| compound | space group | case | method | remark | result |
|---|---|---|---|---|---|
| BaK<sub>2</sub>SnS<sub>2</sub>Se<sub>2</sub> | C2 | - | r²SCAN | without LO-TO splitting | maximum zone-center phonon frequency (no LO-TO splitting) 346 cm⁻¹ |
| Ti<sub>2</sub>AgAl<sub>3</sub> | Cmmm | - | TM | - | DOS within ~0.2 eV of E<sub>F</sub> 0.483 states/eV per atom |
| Sc<sub>4</sub>YAl<sub>3</sub>N<sub>8</sub> | R3m | - | WC | doubtful: it includes the strain energy of another functional's geometry | formation energy per atom -1.92 eV/atom |
| Li<sub>3</sub>Tl<sub>2</sub>Br<sub>5</sub> | C2/m | - | r²SCAN | without LO-TO splitting | maximum zone-center phonon frequency (no LO-TO splitting) 345 cm⁻¹ |
| Rb2CaMgBi2 | P-4m2 | - | SOGGA | - | hole conductivity effective mass (directional harmonic mean) 0.662 mₑ; Hill-averaged shear modulus G<sub>H</sub> 10.38 GPa; VRH Young's modulus 26.34 GPa; C11 39.61 GPa; C12 8.59 GPa |
| Ca<sub>3</sub>CoO<sub>6</sub> | C2/m | - | r²SCAN | without LO-TO splitting | maximum zone-center phonon frequency (no LO-TO splitting) 695 cm⁻¹ |
| MnPd<sub>2</sub>Pb | Fm-3m | +2.4% (001) biaxial strain | GGA-PBEsol | doubtful | total energy per atom referenced to zero strain 2.151 meV/atom |
| Ge<sub>8</sub>SiC | Imm2 | -1.2% (001) biaxial strain | PET-OMAD-S (machine-learned potential) | - | lowest Γ-point phonon frequency excluding acoustic modes (imaginary reported as negative) 56.11 cm⁻¹ |
| NbRuIr<sub>2</sub> | P4/mmm | - | r²SCAN | - | DOS within ~0.2 eV of E<sub>F</sub> 0.632 states/eV per atom; mean Fermi velocity ⟨v<sub>F</sub>⟩ 5.380 10⁵ m/s; direction-averaged ω<sub>p</sub> 6.180 eV; ħω_p,ab 5.969 eV; c-axis unscreened plasma energy 6.581 eV; product of resistivity and electron mean free path, averaged over directions 8.004 10⁻¹⁶ Ω m² |
| SiO<sub>2</sub> | P2<sub>1</sub>/c | -1.6% (001) biaxial strain | PET-OMAD-S (machine-learned potential) | - | total energy per atom referenced to zero strain 0.838 meV/atom; average in-plane stress (σ<sub>xx</sub> + σ<sub>yy</sub>)/2 (tensile > 0) -0.555 GPa |
| Cu4Hg2SiGeS8 | Pm | - | r²SCAN | - | volume per atom 19.6 Å^3/atom |
| Rb<sub>2</sub>AgNbO<sub>4</sub> | I-42m | - | r²SCAN | - | formation energy per atom -1.94 eV/atom |
| TaVTi<sub>4</sub>Ga<sub>2</sub> | I4/mmm | +2% (001) biaxial strain | HSE | - | calculated electronic band gap 0.00 eV |
| Cd<sub>2</sub>GeTe<sub>4</sub> | I-4 | - | HLE17 | - | conduction-band effective mass 0.16 mₑ |
| KAlSeS | C2 | - | GGA-PBEsol | - | B<sub>0</sub> 14 GPa |
| TaRuNiCu | Pmmm | -2.4% (001) biaxial strain | PET-OMat-S (machine-learned potential) | - | volume per atom 13.1 Å^3/atom |
| MgTe | R3m | - | GGA-PBEsol | - | transverse acoustic velocity v<sub>T</sub> in polycrystalline form 1.735 km/s; elastic Debye temperature θ<sub>D</sub> 180.6 K |
| ordered Sn<sub>0.375</sub>Si<sub>0.125</sub>Ge<sub>0.5</sub> | Pmm2 | pressurized to 6 GPa | GFN1-xTB (tight binding) | - | lowest Γ-point phonon frequency excluding acoustic modes (imaginary reported as negative) -48.09 cm⁻¹ |
| Mg<sub>2</sub>GaPN<sub>4</sub> | Pmn2<sub>1</sub> | -1.6% (001) biaxial strain | GGA-PBEsol | - | volume per atom 10.8 Å^3/atom |
| rock salt GaSb | - | - | r²SCAN | - | DOS within ~0.2 eV of E<sub>F</sub> 0.533 states/eV per atom; mean Fermi velocity ⟨v<sub>F</sub>⟩ 11.60 10⁵ m/s |
| VMoO<sub>2</sub> | R-3m | - | r²SCAN | without LO-TO splitting | maximum zone-center phonon frequency (no LO-TO splitting) 622 cm⁻¹ |
| Li<sub>2</sub>Cu<sub>2</sub>TiS<sub>4</sub> | I-42m | - | v2-sregTM | - | conduction-band effective mass 1.87 mₑ |
| SrMgO<sub>2</sub> | P3<sub>1</sub>21 | - | r2SCAN+D4 | - | conduction-band effective mass 0.41 mₑ |
| Sn<sub>3</sub>SeS<sub>5</sub> | R3 | -1.5% strain applied along the [11-20] axis | HSE06+D3(BJ) | - | lowest Γ-point phonon frequency excluding acoustic modes (imaginary reported as negative) 72.28 cm⁻¹ |